Calculated properties

tetragonal Eu2STe (space group P4/mmm), +3% [100] uniaxial strain by PBEsol -> calculated electronic band gap 0.00 eV
orthorhombic Nb6W5Ni (space group Immm) by vdW-DF-cx -> calculated electronic band gap 0.00 eV
cubic perovskite barium ruthenium trioxide (space group Pm-3m), at 12 GPa by r²SCAN -> calculated electronic band gap 0.00 eV
rhombohedral Ag3Au3Sn2 (space group R3m) by TPSS -> calculated electronic band gap 0.00 eV
cubic RhMgIn3 (space group Pm-3m) by AM05 -> calculated electronic band gap 0.00 eV
rhombohedral LaCdPTe (space group R-3m) by r²SCAN -> calculated electronic band gap 0.64 eV
trigonal Sn4S5Se2Te (space group P3m1), -1.5% [11-20] uniaxial strain by HSE06+D3(BJ) -> calculated electronic band gap 0.00 eV
rhombohedral cadmium metastannate (space group R-3c), ε_biax = +1% in the (0001) plane by PBEsol+D3(BJ) -> calculated electronic band gap 0.67 eV [experiment: unstrained CdSnO3 (perovskite): band gap 3.0 eV]
rhombohedral strontium indium oxide (space group R-3m) by rev-vdW-DF2 -> calculated electronic band gap 0.86 eV [experiment: SrIn2O4 (tunnel structure, Pnma): band gap 3.6 eV]
cubic Y2AuMg (space group Fm-3m), ε_biax = +1% in the (111) plane by HSE06 -> calculated electronic band gap 0.00 eV
tetragonal CuGaSnSe4 (space group I-4), +2% (001) biaxial strain, out-of-plane dimension fixed by HSE06 -> calculated electronic band gap 1.58 eV [experiment: unstrained CuGaSnSe4 (tetragonal): band gap 1.42 eV]
Ru3CoAgAl4 (space group Fmm2), +2.4% biaxial strain in the (001) plane by PBEsol+DMFT -> calculated electronic band gap 0.00 eV